First-principles data

At the PBEsol level, niobium on the zirconium site (Nb_Zr) in Ga4 Ti2 Zr1 in I4/mmm, No. 139 (substitution level 1/4) shows a lattice constant a of 6.466 Å, a unit cell dimension c of 5.368 Å, a mean distance between the dopant and its 4 nearest neighbours of 2.732 Å and a volumetric strain based on volume per atom of -1.038 %.
According to PBEsol, Pt5 Ru3 in C2/m, No. 12 has a lattice constant a of 9.003 Å, a b-axis lattice constant of 2.717 Å and a unit cell dimension c of 9.533 Å.
At the PBE level, Ga1 N2 Sc1 in P4/mmm, No. 123 shows a lattice constant a of 3.120 Å, a unit cell dimension c of 4.448 Å, a density ρ of 5.470 g/cm³, a mean NN distance of 2.207 Å and a mean nearest-neighbour (NN) distance of nitrogen for a coordination number of 6 of 2.212 Å.
When V4Zn5 (I4/mmm) is measured, a = 8.91, c = 3.22 Å. According to PBEsol, V4Zn5 in I4/mmm has a lattice constant a of 8.707 Å and a unit cell dimension c of 3.159 Å.
According to r2SCAN, copper on the zinc site (Cu_Zn) (site 3 of 4) in Mg1 O2 Zn1 in P3m1, No. 156 (substitution level 1/12) has a lattice constant a of 3.255 Å, a unit cell dimension c of 20.59 Å, a mean distance between the dopant and its 4 nearest neighbours of 1.985 Å and a volumetric strain based on volume per atom of -0.039 %.
According to r2SCAN, Ge1 Mo3 Si5 in Fmm2, No. 42 has a lattice constant a of 4.557 Å, a b-axis lattice constant of 13.67 Å and a unit cell dimension c of 7.878 Å.
At the PBE+D3(BJ) level, TiSnS4 in P-3m1 shows a lattice constant a of 3.531 Å and a unit cell dimension c of 11.32 Å.
Measurements on MgSiN2 (Pna21) find a density of 3.12 g/cm³ (X-ray density, X-ray powder diffraction). At the PBE level, MgSiN2 in P3m1 shows a lattice constant a of 3.108 Å, a unit cell dimension c of 5.303 Å, a density ρ of 3.009 g/cm³, a mean NN distance of 1.793 Å and a mean nearest-neighbour (NN) distance of magnesium for a coordination number of 4 of 2.019 Å.
At the PBE level, a sheet of TaS2 shows a lattice constant a of 3.341 Å, a mean NN distance of 2.482 Å, a thickness between the outermost atoms of 3.125 Å and a mean nearest-neighbour (NN) distance of sulfur for a coordination number of 3 of 2.482 Å.
According to PBE+D3(BJ), InGaTe2 in P-6m2 has a lattice constant a of 4.199 Å, a unit cell dimension c of 16.92 Å, a density ρ of 5.652 g/cm³, a mean NN distance of 2.694 Å and a mean nearest-neighbour (NN) distance of gallium for a coordination number of 4 of 2.647 Å.
According to PBEsol, a (100) slab of Bi1 In1 (~12 Å thick) has a lattice constant a of 4.871 Å, a b-axis lattice constant of 4.897 Å, a mean NN distance of 3.118 Å and a thickness between the outermost atoms of 9.711 Å.
According to PBE, As substituting for Te in pyrite-type MgTe2 in Pa-3 (1 in 16) has a lattice constant a of 7.069 Å, a mean distance between the dopant and its 4 nearest neighbours of 2.740 Å and a volumetric strain based on volume per atom of -1.522 %.
At the PBEsol level, Al1 As1 N2 O1 in Cc, No. 9 shows a lattice constant a of 9.366 Å, a b-axis lattice constant of 5.799 Å and a unit cell dimension c of 5.062 Å.
As measured, Fe3 Y1 (R-3m) has a = 5.133, c = 24.6 Å (PuNi3 type). According to PBE, Fe3 Y1 in R-3m, No. 166 has a lattice constant a of 5.092 Å, a unit cell dimension c of 24.27 Å, a density ρ of 7.034 g/cm³, a mean NN distance of 2.578 Å and a mean nearest-neighbour (NN) distance of yttrium for a coordination number of 16 of 3.071 Å.
According to r2SCAN, indium on the iron site (In_Fe) in Ca1 Fe1 H6 Mg1 in F-43m, No. 216 (substitution level 1/4) has a lattice constant a of 6.862 Å, a mean distance between the dopant and its 6 nearest neighbours of 1.904 Å and a volumetric strain based on volume per atom of 8.140 %.
At the PBE level, Al4HfZrC5 in R3m shows a lattice constant a of 3.341 Å and a unit cell dimension c of 41.06 Å.